Formula; Symmetry; Case; Theory; Remark; Result
zinc-blende SiC; -; Rh-for-C substitution, net charge +1 per defect, number density 1 x 10^20/cm^3, scattering by free charge carriers excluded; r²SCAN + T-matrix and Boltzmann transport; "this method missed its lab check on dopants that give free carriers; the defect's scattering is probably a little low"; "average phonon-defect scattering rate at 2 THz 2.3 ns⁻¹; average phonon-defect scattering rate at 3 THz 670 ns⁻¹; average phonon-defect scattering rate at 4 THz 40 ns⁻¹; average phonon-defect scattering rate at 6 THz 34 ns⁻¹; average phonon-defect scattering rate at 8 THz 97 ns⁻¹; average phonon-defect scattering rate at 12 THz 110 ns⁻¹"
zinc-blende Ge0.5Si0.5; F-43m, No. 216; Mn-for-Si substitution, ordered configuration, charge state 0, spin S = 3/2, n_def = 1 × 10²⁰ cm⁻³; r²SCAN + T-matrix and Boltzmann transport; "this method missed its lab check; leaves out scattering by the defect's spin or reorientation; rough, as its electronic state depends on the k-points; the real, disordered material conducts heat much less well; sensitive to a small gap between the defect's levels"; "average phonon-defect scattering rate at 0.5 THz 0.19 ns⁻¹; average phonon-defect scattering rate at 1 THz 4.7 ns⁻¹; average phonon-defect scattering rate at 1.5 THz 74 ns⁻¹; average phonon-defect scattering rate at 2 THz 250 ns⁻¹; average phonon-defect scattering rate at 3 THz 110 ns⁻¹; average phonon-defect scattering rate at 4 THz 90 ns⁻¹"
alpha-Al2O3; R-3c, No. 167; As-for-O substitution, net charge -1 per defect, number density 1 x 10^20/cm^3, scattering by free charge carriers excluded; HSE06 (partly with r²SCAN force constants) + T-matrix and Boltzmann transport; "the same calculation in r2SCAN missed its lab check on dopants that give free carriers; the defect's scattering is probably a little low"; "average phonon-defect scattering rate at 2 THz 3.9 ns⁻¹; average phonon-defect scattering rate at 3 THz 69 ns⁻¹; average phonon-defect scattering rate at 4 THz 150 ns⁻¹; average phonon-defect scattering rate at 6 THz 320 ns⁻¹; average phonon-defect scattering rate at 8 THz 220 ns⁻¹; average phonon-defect scattering rate at 12 THz 250 ns⁻¹"